First-principles data

crystal  case  theory  remark  standard-state Gibbs free energy change (25 °C) [kJ/mol]
aqueous conversion of [In(H3SiO4)2(H2O)4]⁺ (octahedral, singlet, ligand bound by 2 O, protonated at O ×6) to [In(H3SiO4)2(H2O)5]⁺ (pentagonal bipyramidal, singlet, ligand bound by 2 O, protonated at O ×6)  balanced by liquid water; ligand, in any protonation state: silicate  LC-ωPBE-D3(BJ)/SMD//B3LYP-D4 with no outer waters  not checked against measurements  29.6
aqueous conversion of [WO2(C2HO4)(C2H2O4)(OH)(H2O)] (distorted octahedral, singlet, ligand bound by 2 carboxyl O, protonated at carboxyl O ×3) to [WO2(C2HO4)2(H2O)] (octahedral, singlet, ligand bound by 3 carboxyl O, protonated at carboxyl O ×2)  balanced by liquid water; ligand, in any protonation state: oxalate  r2SCAN-D4/SMD//B3LYP-D4 with no outer waters  not checked against measurements  -1.2
aqueous conversion of [La(OH)2(H2O)5]⁺ (distorted pentagonal bipyramidal, singlet) to [La(OH)2(H2O)4]⁺ (octahedral, singlet)  balanced with H2O(l)  PBE0-D3(BJ)/SMD//B3LYP-D4 with no outer waters  not checked against measurements  -5.8
aqueous conversion of [Zn(HO2)3(H2O)2]⁻ (trigonal bipyramidal, singlet, ligand bound by 3 O, protonated at O ×3) to [Zn(HO2)2(H2O2)(OH)]⁻ (tetrahedral, singlet, ligand bound by 2 O and 1 OH, protonated at O ×3 and coordinated O)  balanced by liquid water; ligand, in any protonation state: peroxide  LC-ωPBE-D3(BJ)/SMD//B3LYP-D4 with no outer waters  not checked against measurements  -12.9
aqueous conversion of [BiF(H2O)7]²⁺ (dodecahedral, singlet) to [BiF(H2O)5]²⁺ (pentagonal pyramidal, singlet)  balanced with H2O(l)  ωB97M-V/SMD//B3LYP-D4 with no outer waters  not checked against measurements  7.2
aqueous conversion of [Zn(C2H8N2)(H2O)4]²⁺ (octahedral, singlet, ligand bound by 2 amine N) to [Zn(C2H8N2)(H2O)2]²⁺ (tetrahedral, singlet, ligand bound by 2 amine N)  balanced by liquid water; ligand, in any protonation state: ethylenediamine  ωB97M-V/SMD//B3LYP-D4 with no outer waters  not checked against measurements  14.3
aqueous conversion of [MoOCl2(OH)(H2O)2] (distorted octahedral, doublet) to [MoOCl2(OH)(H2O)] (trigonal bipyramidal, doublet)  balanced with H2O(l)  PBE0-D3(BJ)/SMD//B3LYP-D4 with no outer waters  not checked against measurements  -2.6
aqueous conversion of [In(C2O4)(H2O)4]⁺ (octahedral, singlet, ligand bound by 2 carboxyl O) to [In(C2O4)(H2O)5]⁺ (capped trigonal prismatic, singlet, ligand bound by 2 carboxyl O)  balanced by liquid water; ligand, in any protonation state: oxalate  ωB97M-V/SMD//B3LYP-D4 with no outer waters  not checked against measurements  8.7
aqueous conversion of [Al(HO2)(OH)(H2O)4]⁺ (octahedral, singlet, ligand bound by 1 O, protonated at O) to [Al(HO2)(OH)(H2O)3]⁺ (trigonal bipyramidal, singlet, ligand bound by 1 O, protonated at O)  balanced by liquid water; ligand, in any protonation state: peroxide  PBE0-D3(BJ)/SMD//B3LYP-D4 with no outer waters  not checked against measurements  2.6
the aqueous conversion of [Fe(C2H8N2)(H2O)4]²⁺ (octahedral, quintet, ligand bound by 2 amine N) to [Fe(C2H8N2)(H2O)3]²⁺ (trigonal bipyramidal, quintet, ligand bound by 2 amine N)  balanced by liquid water; ligand, in any protonation state: ethylenediamine  r2SCAN-D4/SMD//B3LYP-D4 with no outer waters  not checked against measurements  16.1
aqueous conversion of [Mg(C5H7O2)(H2O)4]⁺ (octahedral, singlet, ligand bound by 2 carbonyl O) to [Mg(C5H7O2)(H2O)3]⁺ (trigonal bipyramidal, singlet, ligand bound by 2 carbonyl O)  balanced by liquid water; ligand, in any protonation state: acetylacetonate  PBE0-D3(BJ)/SMD//B3LYP-D4 with no outer waters  not checked against measurements  9.0
aqueous conversion of [Bi(HO2)2(H2O2)(OH)] (distorted seesaw, singlet, ligand bound by 2 O and 1 OH, protonated at O ×3 and coordinated O) to [Bi(HO2)2(H2O2)(OH)(H2O)] (square pyramidal, singlet, ligand bound by 2 O and 1 OH, protonated at O ×3 and coordinated O)  balanced by liquid water; ligand, in any protonation state: peroxide  LC-ωPBE-D3(BJ)/SMD//B3LYP-D4 with no outer waters  not checked against measurements  17.7
aqueous conversion of [Cr(C4H4O6)(H2O)4]⁺ (octahedral, quartet, ligand bound by 1 alcohol O and 1 carboxyl O, protonated at alcohol O and carboxyl O) to [Cr(C4H4O6)(H2O)3]⁺ (octahedral, quartet, ligand bound by 1 alcohol OH and 2 carboxyl O, protonated at alcohol O and coordinated alcohol O)  balanced by liquid water; ligand, in any protonation state: L-tartrate  ωB97M-V/SMD//B3LYP-D4 with no outer waters  not checked against measurements  2.8
the aqueous conversion of [Cd(OH)(H2O)5]⁺ (octahedral, singlet) to [Cd(OH)(H2O)4]⁺ (trigonal bipyramidal, singlet)  balanced by liquid water  r2SCAN-D4/SMD//B3LYP-D4 with no outer waters  not checked against measurements  3.5
aqueous conversion of [Zn(C3H2O4)(OH)(H2O)3]⁻ (distorted trigonal bipyramidal, singlet, ligand bound by 1 carboxyl O) to [Zn(C3H2O4)(OH)(H2O)2]⁻ (tetrahedral, singlet, ligand bound by 1 carboxyl O)  balanced by liquid water; ligand, in any protonation state: malonate  PBE0-D3(BJ)/SMD//B3LYP-D4 with no outer waters  not checked against measurements  -11.2
the aqueous conversion of [HfF5(H2O)2]⁻ (pentagonal bipyramidal, singlet) to [HfF5(H2O)]⁻ (octahedral, singlet)  balanced by liquid water  ωB97M-V/SMD//B3LYP-D4 with 12 explicit outer waters and a learned potential's vibrations  not checked against measurements; unsure by about 10 kJ/mol  8.0
the aqueous conversion of [Ag(C6H5N3)(H2O)3]⁺ (roughly tetrahedral, singlet, ligand bound by 1 ring N, protonated at ring N) to [Ag(C6H5N3)(H2O)2]⁺ (T-shaped, singlet, ligand bound by 1 ring N, protonated at ring N)  balanced by liquid water; ligand, in any protonation state: benzotriazole  r2SCAN-D4/SMD//B3LYP-D4 with no outer waters  not checked against measurements; a structure keeps a stray imaginary mode  -19.1
aqueous conversion of [Ni(C2H3O2)(H2O)5]⁺ (octahedral, triplet, ligand bound by 1 carboxyl O) to [Ni(C2H3O2)(H2O)4]⁺ (octahedral, triplet, ligand bound by 2 carboxyl O)  balanced by liquid water; ligand, in any protonation state: acetate  LC-ωPBE-D3(BJ)/SMD//B3LYP-D4 with no outer waters  not checked against measurements  1.3
aqueous conversion of [Mn(C2H4NO2)(H2O)4]⁺ (octahedral, sextet, ligand bound by 1 amine N and 1 carboxyl O) to [Mn(C2H4NO2)(H2O)3]⁺ (trigonal bipyramidal, sextet, ligand bound by 1 amine N and 1 carboxyl O)  balanced by liquid water; ligand, in any protonation state: glycinate  PBE0-D3(BJ)/SMD//B3LYP-D4 with no outer waters  not checked against measurements  8.1
aqueous conversion of [Hf(C4H4O6)(H2O)6]²⁺ (square antiprismatic, singlet, ligand bound by 1 alcohol O and 1 carboxyl O, protonated at alcohol O and carboxyl O) to [Hf(C4H4O6)(H2O)5]²⁺ (dodecahedral, singlet, ligand bound by 1 alcohol OH and 2 carboxyl O, protonated at alcohol O and coordinated alcohol O)  balanced by liquid water; ligand, in any protonation state: L-tartrate  ωB97M-V/SMD//B3LYP-D4 with no outer waters  not checked against measurements  -0.6
aqueous conversion of [La(C6H5O7)(H2O)6] (tricapped trigonal prismatic, singlet, ligand bound by 3 carboxyl O, protonated at alcohol O) to [La(C6H5O7)(H2O)6] (tricapped trigonal prismatic, singlet, ligand bound by 1 alcohol OH and 2 carboxyl O, protonated at coordinated alcohol O)  ligand, in any protonation state: citrate  r2SCAN-D4/SMD//B3LYP-D4 with no outer waters  not checked against measurements  -11.0
the aqueous conversion of [Ru(C2H7O7P2)(H2O)5]²⁺ (octahedral, doublet, ligand bound by 1 phosphoryl O, protonated at alcohol O and phosphoryl O ×3) to [Ru(C2H7O7P2)(H2O)4]²⁺ (octahedral, doublet, ligand bound by 1 alcohol OH and 1 phosphoryl O, protonated at coordinated alcohol O and phosphoryl O ×3)  balanced by liquid water; ligand, in any protonation state: 1-hydroxyethane-1,1-diphosphonate  r2SCAN-D4/SMD//B3LYP-D4 with no outer waters  not checked against measurements  10.8
aqueous conversion of [HfCl5(H2O)]⁻ (octahedral, singlet) to [HfCl5(H2O)2]⁻ (pentagonal bipyramidal, singlet)  balanced with H2O(l)  r2SCAN-D4/SMD//B3LYP-D4 with no outer waters  not checked against measurements  24.3
the aqueous conversion of [Ni(OH)3(H2O)3] (octahedral, doublet) to [Ni(OH)3(H2O)2] (square pyramidal, doublet)  balanced by liquid water  PBE0-D3(BJ)/SMD//B3LYP-D4 with no outer waters  not checked against measurements  -2.0